Computed values

Y2Rh3IrGa4 (space group P-4m2) by DFT (r2SCAN) → shortest Rh–Ga bond length 2.42 angstrom, shortest Ir–Ga bond length 2.47 angstrom, shortest Y–Rh bond length 3.14 angstrom